DFT results

At the r²SCAN ΔSCF on r²SCAN+rVV10 geometries level, a surface Hf atom (bonded to 6 O, and to Cl of the adsorbate; 1.3 Å below the adsorbate-free surface's top heavy atom; one of 3 alike) beside the adsorbed product of the step SiCl4 → SiCl3* + Cl* on bare (1̄11) surface of monoclinic HfO₂ (adsorbed at an areal density of 0.76/nm²) (remark: its lab check passed, but had no case like this; its calibration, in a metal, may not carry over; the product may have lower forms; less sure for a transition metal in a compound) shows a Hf 4f7/2 binding energy (referenced to the vacuum level of the adsorbate-free surface, calibrated to one measured line) of 21.65 eV.